Li7TlGa8Te16 (P-4) | r2SCAN meta-GGA | calculated band gap 0.54 eV
In25Se24 (P-31m) | r²SCAN+rVV10, harmonic | lowest optical phonon at Γ (negative if imaginary) by r2SCAN 17 cm⁻¹ | highest phonon at Γ without the LO shift by r2SCAN 234 cm⁻¹ | lowest phonon among the waves that double the cell (negative if imaginary) by r2SCAN 10 cm⁻¹ | most imaginary phonon (negative, or 0 if there is none) by r2SCAN 0 cm⁻¹ | top of the phonon spectrum by r2SCAN 237 cm⁻¹ | mean phonon frequency by r2SCAN 124 cm⁻¹